When an O atom (bonded to 4 In at 2.12 to 2.56 Å) in amorphous In-Ga-Zn oxide (In:Ga:Zn = 10:1:1) (defect-free, quenched sample 3) is calculated with LAK on r2SCAN geometries (remark: such values missed their lab check; a learned potential made the glass; the sign means little, as η is near 1), the quadrupole coupling C_Q of ¹⁷O is -3.25 MHz.

When Co replacing Si (Co_Si) in 4H-CSi (4H polytype, charge 0, spin 1/2, on the hexagonal site of Si, about Cs symmetry, nucleus: C with 3 Si at 1.85 Å and 1 Co at 1.96 Å, 1.96 Å from the atom with the most spin) is calculated with PBEsol on HSE06 geometries (remark: may be spin-contaminated), the isotropic ¹³C hyperfine coupling a is 36.2 MHz, the axial ¹³C hyperfine coupling b (A∥ = a + 2b) is 12.7 MHz and the net spin on the atom (in its Voronoi cell) is 0.134 electrons.

We ran r²SCAN on an O atom (bonded to 4 In at 2.13 to 2.29 Å) in amorphous indium zinc oxide with an atomic In:Zn ratio of 5:1 (defect-free, quenched sample 2) (remark: such values missed their lab check; a learned potential made the glass; the sign means little, as η is near 1) and found that its quadrupole coupling C_Q of ¹⁷O is -1.43 MHz and its field-gradient asymmetry η is 1.

We ran ωB97M-V//PBE0-D3(BJ) on the gas-phase reaction SeHMe → SeMe + H and found that its bond dissociation enthalpy at 298 K is 309.3 kJ/mol, its Gibbs energy of reaction at 298 K and 1 bar is 279 kJ/mol, its Gibbs energy of reaction at 500 K and 1 bar is 258 kJ/mol and its Gibbs energy of reaction at 700 K and 1 bar is 236 kJ/mol.

We ran PBE0-D3(BJ) on gaseous GaCl2(OiPr) and found that its dipole moment is 1.94 D, its HOMO energy is -8.43 eV, its theoretical HOMO-LUMO gap is 6.84 eV, its zero-point energy is 264.7 kJ/mol, its standard entropy at 298 K is 423 J/(mol K) and its harmonic wavenumber of the strongest infrared band is 1011 cm-1.

When the transition state of the gas-phase addition RuO4 + BH3 → RuH(O)3(BH2O) (singlet path, step 2 of 2) is calculated with ωB97X-V (remark: spin-contaminated), the B-H distance (bond that the reaction breaks) is 1.50 Å, the B-H Mayer bond order (bond that the reaction breaks) is 0.29, the Ru-H distance (bond that the reaction forms) is 1.73 Å, the Ru-H Mayer bond order (bond that the reaction forms) is 0.55, the B-O distance (bond that the reaction forms) is 1.43 Å and the B-O Mayer bond order (bond that the reaction forms) is 0.94.

When the gas-phase reaction BiH2(iPr) → BiH3 + propene is calculated with r2SCAN-D4//ωB97M-V (remark: not checked against measurements), the activation enthalpy at 298 K (one step) is 188.8 kJ/mol.

We ran RPBE ΔSCF on r2SCAN+rVV10 geometries on an O atom (in O2Ru; bonded to Ru, and to 3 Mo of the surface; one of 2 alike) of reacted RuO4 (split into ORu (on Mo) and 3 × O (on Mo)) on bare Mo(110) surface (coverage 0.89 per nm²) (remark: its lab check passed, but had no case like this; other products may be lower) and found that its core-level O 1s binding energy (from the Fermi level, calibrated to one measured line) is 530.63 eV.

We ran r²SCAN on a F interstitial defect (F_i) in cubic HfN (Fm-3m, no. 225) (under 1 bar each of HF and H2, if no compound forms) (remark: not checked against measurements) and found that its log10 of the solubility in F atoms per host atom (100 °C) is -43.5, its log10 of the solubility in F atoms per host atom (400 °C) is -26.5 and its log10 of the solubility in F atoms per host atom (800 °C) is -18.5.

We ran HSE06+D3(BJ)//r2SCAN+rVV10 on Ir_4 on β-Si3N4(10-10) (4.5 NH2 nm⁻² and 4.5 NH nm⁻²) (unreacted with the surface) (remark: the same calculation in r2SCAN+rVV10 missed its lab check; may include a change of the surface itself; an atom lies within the surface; a lower flat form between the capping groups may have been missed; rests on an intact structure that is metastable against reacting with the surface) and found that its energy of the heaped or upright form less the flat-lying form is -0.45 eV.

We ran B2GP-PLYP-D3(BJ)//ωB97X-D3(BJ) on the gas-phase dissociative electron attachment e⁻ + Os(OH) → Os⁻ + OH (remark: not checked against measurements) and found that its thermochemical threshold energy at 0 K is 2.74 eV.

We ran one-shot HSE06 on r2SCAN+rVV10 orbitals and geometries on a free-standing HfO2 slab (parent phase: polar orthorhombic Pca21, orientation: (100), cation layers: 6) (polar axis c, 1×2 cell, bare) (remark: not checked against measurements) and found that its surface energy (mean of both faces) is 1.5 J/m², its energy relative to the bulk monoclinic (P21/c) phase is 474.6 meV per cation and its energy of the crystal that it was cut from relative to the bulk monoclinic (P21/c) phase is 71.9 meV per cation.

We ran r2SCAN+rVV10 on rutile TiO2 with 1 Ti replaced by Si in a supercell of 8 formula units ((001) film at 0% biaxial strain, space group C2/m) (remark: not checked against measurements) and found that its mean bond length of Ti is 1.944 Å, its shortest bond of Ti is 1.873 Å, its effective coordination number of Ti is 5.8, its largest displacement of Ti from its ideal site is 0.15 Å, its mean bond length of Si is 1.807 Å and its shortest bond of Si is 1.780 Å.

We ran r2SCAN + Landauer transport on P substituting for Co at the Σ11 (113)[1-10] symmetric tilt grain boundary in fluorite CoSi2 (2.13 solute atoms per nm²) (remark: this method missed its lab check on pure metals' clean boundaries; may not be converged) and found that its specific resistance added to the clean boundary's is 0.1 fΩ m², its specific resistance is 2.08 fΩ m², its mean electron reflection probability is 62.5 % and its Landauer conductance per area is 0.3002 ×10¹⁵ S/m².

When h-GaN (layers fixed flat) with 33.3% Sc on the cation sublattice in fully substituted c-axis columns (stress-free, Ga32Sc16N48 cell) is calculated with LDA (remark: the same calculation in HSE06 missed its lab check), the theoretical band gap (counting any defect levels) is 1.7 eV.

When one Ne atom in amorphous Al2O3 network (at one cell's lowest site, centred 2.58 Å from the nearest atom of the undisturbed glass, closest contact Ne to O 2.65 Å, at rest) is calculated with r2SCAN+rVV10 (remark: a learned potential made the glass), the harmonic wavenumber of the guest with the glass held still (highest mode) is 170 cm-1, the harmonic wavenumber of the guest with the glass held still (2nd highest mode) is 140 cm-1 and the harmonic wavenumber of the guest with the glass held still (3rd highest mode) is 120 cm-1.

We ran r2SCAN+rVV10//rev-vdW-DF2 on the elementary step Ti(NH)Cl3* → Ti(NH)Cl2* + Cl* at the N/Ti-terminated (100) surface of TiN (remark: the same calculation in rev-vdW-DF2 missed its lab check) and found that its activation barrier from the adsorbed reactant is 0.92 eV.

When the reaction PH3(g) → PH2* + H* (dissociative adsorption) at two neighbouring top atoms (bare Si and bare Si) on otherwise H-covered Si(111) (1.15 nm² cell) is calculated with RPBE//r2SCAN+rVV10 (remark: not checked against measurements), the adsorption energy before reaction (negative if bound) is -0.63 eV and the reaction energy (from the separated reactants to the product) is -2.15 eV.

We ran r2SCAN+rVV10//rev-vdW-DF2 on CH3CHCH2* dissociation to CH2CHCH2* and H* on the Co/Si-terminated CoSi(100) surface with 15.4 preadsorbed Si atoms per nm² (1.17 nm² cell) (remark: the same calculation in rev-vdW-DF2 missed its lab check on clean surfaces' barriers; the barrier may be too high, as the path starts above the reactants' lowest state; the surface itself rearranges; the layer rearranges into a higher form than its reference, and a lower one may exist; the slab's lower magnetic state isn't used) and found that its energy of the transition state relative to the gas-phase reactant is -0.05 eV and its energy of the transition state less that on the clean surface, both relative to the gas is 0.88 eV.

When Si3Ge (P-4m2) doped to a level of 3.8×10²⁰/cm³ by replacing 3.12% of its Ge with P (ordered alloy, periodic array of neutral dopants, at the undoped r2SCAN lattice, no spin-orbit coupling) is calculated with r²SCAN (remark: not checked against measurements), the number of free electrons per dopant is 1.

When SiClF(ads) → SiCl(ads) + F(ads) on Si-terminated C54-phase TiSi2(111) is calculated with rev-vdW-DF2, the F-Si distance in the transition state (breaking bond) is 2.25 Å, the magnitude of the transition state's imaginary frequency (rigid slab) is 161 cm-1, the net Bader charge on the adsorbate in the transition state is -0.77 e and the zero-point correction to the forward barrier is -0.03 eV.

We ran ωB97X-D3(BJ) on the transition state of the gas-phase reaction Hf(CH3)2Cp2 + cyclo[OSiH2OSiH2] → Hf(OSiH2OSiH2(cyclo[CHCHCHCHCH]))(CH3)2Cp (singlet path; second reactant: a molecular model of a siloxane ring of two Si; surface modeled: silica) and found that its Si-C distance (forming bond) is 2.08 Å and its Si-C Mayer bond order (forming bond) is 0.66.

We ran RPBE//r2SCAN+rVV10 on the removal of one surface atom as H2O(g) on bixbyite In2O3(111) slab with 2.3 H adatoms per nm² on its originally bare surface (1.78 nm² cell) (remark: not checked against measurements; an upper bound; electrons probably enter the slab's conduction band, so it's sensitive to the cell and method) and found that its removal energy (at the easiest site found, with any ligands taken from the surface) is 0.60 eV.

When a Zn atom (bonded to 4 O; 2.82 Å from the defect) at an O vacancy holding two H (charge +2; as one H on metal and a hydroxyl; the missing O was bonded to 3 In; nearest metals In at 2.1 Å, In at 2.5 Å, Zn at 2.8 Å, In at 2.9 Å and Zn at 3.4 Å) in amorphous In-Ga-Zn-O (In:Ga:Zn = 4:2:3) is calculated with LAK on r2SCAN geometries (remark: such values missed their lab check; a learned potential made the glass), the quadrupole coupling C_Q of ⁶⁷Zn is -19.7 MHz.

When Au substituting for Zr at the I2 intrinsic stacking fault on (0001) in hexagonal Zr (P63/mmc, no. 194) is calculated with RPBE on r2SCAN geometries (remark: not checked against measurements), the segregation energy (on the site nearest the fault plane, negative if bound) is -0.080 eV and the segregation energy (on the lowest site near the fault, negative if bound) is -0.165 eV.

We ran rev-vdW-DF2 on cyclo[C(CH2CH3)CH2CH2CH2CH2]* → cyclo[C(CH2CH3)CH2CH2CH2CH]* + H* on Ir(111) (remark: not checked against measurements) and found that its reaction energy (each species adsorbed separately) is -0.50 eV.

We ran r2SCAN-D4//ωB97X-D3(BJ) on gaseous OsOF3 (name: trifluorooxoosmium) (remark: not checked against measurements) and found that its vertical ionization energy is 11.00 eV, its adiabatic ionization energy is 10.33 eV, its vertical electron affinity is 2.59 eV, its adiabatic electron affinity is 3.02 eV and its anion vertical detachment energy is 3.33 eV.

When the removal of one surface atom as InCl3(g) on HCl/InP(110) (2.0 molecules nm⁻² adsorbed on the clean surface) (1.47 nm² cell) is calculated with rev-vdW-DF2//r2SCAN+rVV10 (remark: not checked against measurements; an upper bound), the removal energy (at the easiest site found, with any ligands taken from the surface) is 3.44 eV.

We ran transition-state theory on rev-vdW-DF2//r2SCAN+rVV10 on the reaction O-H* + MoO2Cl2 → O-MoO2Cl* + HCl at a full inhibitor layer of acetic acid (bound by AcOH + OH* → C2H3O2* + H2O; 0.7 per nm²) on methylated a-SiO2 representing SiOCH, with surface densities of 2.8 nm⁻² for Si-CH3 and 1.4 nm⁻² for OH (1.45 nm² cell, gas at 10 Pa) (remark: not checked against measurements; one patch of a glass that a learned potential made; the slab may have a lower form; with estimated vibrations) and found that its Arrhenius activation energy of the reaction from the adsorbed state (400 °C) is 1.03 eV, its log10 of the rate constant of the reaction from the adsorbed state in s⁻¹ (400 °C) is 4.8, its log10 of the reverse rate constant in s⁻¹ (400 °C) is 8.6, its Arrhenius activation energy of desorption of the gaseous product (400 °C) is 0.24 eV, its log10 of the rate constant of desorption of the gaseous product in s⁻¹ (400 °C) is 13.1 and its log10 of the reaction probability per collision (400 °C) is -9.4.

We ran GGA-PBEsol on Al5 cluster adsorbed on the bare WC(0001) surface with W termination (lowest form found, unreacted with the surface) (remark: the same calculation in r2SCAN+rVV10 missed its lab check; a larger cell may hold a lower, longer shape) and found that its binding energy per atom against isolated adatoms (positive if bound) is 0.99 eV, its energy to detach one atom as an isolated adatom is 1.35 eV, its energy per atom relative to the bulk metal is -0.62 eV, its binding energy per atom against free atoms (positive if bound) is 4.42 eV and its energy to split into adsorbed clusters of 3 and 2 atoms is 1.39 eV.

We ran HSE06 (relaxed in HSE06) on O_i in amorphous InGaZnO4 with a low mass density of 4.75 g/cm³ (at a site where it rests at charge 0 as a peroxide ion, with O bonded to Ga at 1.89 Å, In at 2.15 Å, and O bonded to Zn at 2.05 Å, In at 2.22 Å) (remark: a learned potential made the glass; not checked against measurements, and a related check on crystals missed; one site in one model; includes a lasting rearrangement of the glass; a lower form of another sort isn't counted) and found that its transition level below conduction band (0/-1) is 0.78 eV, its transition level below conduction band (-1/-2) is 1.78 eV, its transition level above valence band (0/-1) is 1.85 eV and its transition level above valence band (-1/-2) is 0.85 eV.

When the initial uptake of MoO2Cl2 after the inhibitor methanesulfonic acid (100 Pa; a full layer wherever it stays) on Mo(110) (bare) against a-Si3N4 terminated by NH2 at 4.3 per nm² and NH at 4.3 per nm² (precursor at 10 Pa) is calculated with transition-state theory on rev-vdW-DF2//r2SCAN+rVV10 (no better than guessing on published processes) (remark: this method missed its lab check on sticking probabilities; first steps on ideal surfaces, not a film's selectivity; one patch of a glass that a learned potential made; the limits are for a further step that takes 1 s or no time; the slab has a lower form; this approach missed its lab check on selectivity; uptake on Mo(110) is rough; uptake on Si3N4 may be too high), the lower limit of log10 of the uptake rate on Mo(110) over that on Si3N4 (250 °C) is 1.7, the lower limit of log10 of the uptake rate on Mo(110) over that on Si3N4 (400 °C) is -1.7, the lower limit of log10 of the uptake rate on Mo(110) over that on Si3N4 (550 °C) is -3.9, the upper limit of log10 of the uptake rate on Mo(110) over that on Si3N4 (250 °C) is 5.1, the upper limit of log10 of the uptake rate on Mo(110) over that on Si3N4 (400 °C) is 4.0 and the upper limit of log10 of the uptake rate on Mo(110) over that on Si3N4 (550 °C) is 3.3.